Simulation summary

| compound | system | functional | largest lasting moment of a d shell in the paramagnet [μB] | largest instantaneous moment of a d shell [μB] |
|---|---|---|---|---|
| hcp Fe | aluminum substitutional, 1 of 36 replaced | PBEsol+DMFT | 0.447 | 1.871 |